| Crystal | Space group | System | Method | Remark | Result |
|---|---|---|---|---|---|
| C6 Nb2 Si3 W1 | P3m1, no. 156 | V_C× (site 5 of 6), 48 atoms per supercell | r²SCAN | - | mean outward shift of the defect site's first shell of neighbours -0.248 Å; largest shift of a host atom 0.276 Å |
| ZnAl | P4/nmm | neutral C interstitial, 32-atom cell, Al-rich | r²SCAN | doubtful | formation energy 1.29 eV |
| Ge1 Pt2 Si2 | P2_1/m, no. 11 | (100) surface, t_film = 11.9 Å | r²SCAN+SOC | - | density of states within about 0.2 eV of the Fermi level 0.396 states/eV per atom |
| Co5 Fe1 Pt6 | P4/mmm, no. 123 | - | PBEsol | - | formation energy -0.09 eV per atom |
| Mo2 S8 V1 Zr1 | Pmm2, no. 25 | - | r²SCAN+rVV10+SOC | - | density of states within about 0.4 eV of the Fermi level 0.492 states/eV per atom |
| Ba1 In2 Pd1 Pt1 | P4/nmm, no. 129 | (100) surface, t_film = 4.7 Å | r²SCAN+SOC | - | computed band gap 0.00 eV |
| Hf1 Rh1 Sc1 Zn1 | P4mm, no. 99 | (110) surface, t_film = 6.9 Å | r²SCAN | - | work function 3.98 eV |
| Br6 Cs2 Ir1 Li1 | P-3m1, no. 164 | (11-20) surface, t_film = 14.9 Å | r²SCAN | - | electron affinity 3.65 eV |